formula, symmetry, system, functional, remark, ballistic conductance per unit width for a Fermi level shift of -0.2 eV [G₀/nm], ballistic conductance per unit width for a Fermi level shift of -0.1 eV [G₀/nm], ballistic conductance per unit width for a Fermi level shift of +0.1 eV [G₀/nm], ballistic conductance per unit width for a Fermi level shift of +0.2 eV [G₀/nm]
Ir, Fm-3m, "isolated 0.68 nm thick (110) slab, 5 atomic layers, 300 K, current along [1-10]", PBEsol on rescaled r2SCAN geometries, not checked against measurements; functionals differ widely on its moments, 12.6, 14.5, 14.2, 14.1